{"formula": "gas-phase dissociative electron attachment e⁻ + InMe2(Me-amd) → InMe(Me-amd) + CH3⁻", "case": "Me-amd: N,N'-dimethylacetamidinato", "xc": "ωB97M-V//ωB97X-D3(BJ)", "remark": "not checked against measurements", "0 K thermochemical threshold energy [eV]": 2.77}
{"formula": "dissociative electron attachment to gas-phase Al(OH) giving Al⁻ + OH", "xc": "B2GP-PLYP-D3(BJ)//ωB97X-D3(BJ)", "remark": "not checked against measurements", "0 K thermochemical threshold energy [eV]": 5.28}
{"formula": "the gas-phase dissociative ionization e⁻ + OEt → HCHO⁺ + CH3 + 2 e⁻", "case": "parent molecule: ethoxyl radical", "xc": "PBE0-D3(BJ)//ωB97X-D3(BJ)", "remark": "not checked against measurements; a structure keeps a stray imaginary mode", "0 K thermochemical threshold energy [eV]": 11.43}
{"formula": "the gas-phase ion-pair formation e⁻ + c-Si6H12 → H11Si6⁺ (SMILES [SiH]1[SiH2][SiH2][SiH2][SiH2][SiH2]1) + H⁻ + e⁻", "case": "parent molecule: cyclohexasilane", "xc": "B2GP-PLYP-D3(BJ)//ωB97X-D3(BJ)", "remark": "not checked against measurements", "0 K thermochemical threshold energy [eV]": 9.49}
{"formula": "gas-phase ion-pair formation e⁻ + AlMe3(NHMe2) → AlMe2(NHMe2)⁺ + CH3⁻ + e⁻", "xc": "r2SCAN-D4//ωB97X-D3(BJ)", "remark": "not checked against measurements", "0 K thermochemical threshold energy [eV]": 8.33}
{"formula": "gas-phase dissociative ionization e⁻ + TiF2(NMe2)2 → TiF(NMe2)2 + F⁺ + 2 e⁻", "xc": "ωB97M-V//ωB97X-D3(BJ)", "remark": "not checked against measurements", "0 K thermochemical threshold energy [eV]": 23.41}
{"formula": "gas-phase dissociative electron attachment e⁻ + SiMe2(NMe2) → SiMe(NMe2) + CH3⁻", "xc": "r2SCAN-D4//ωB97X-D3(BJ)", "remark": "not checked against measurements", "0 K thermochemical threshold energy [eV]": 2.24}
{"formula": "the gas-phase dissociative electron attachment e⁻ + AsI2 → AsI + I⁻", "xc": "PBE0-D3(BJ)//ωB97X-D3(BJ)", "remark": "not checked against measurements", "0 K thermochemical threshold energy [eV]": -0.90}